Within r²SCAN-L, HfTiNi2Si8 (space group P2/m) (remark: doubtful: it includes the strain energy of another functional's geometry) is found to have a TiNiSi4–HfNiSi4 mixing energy (R-3m endmembers as reference) of 6.452 meV atom⁻¹.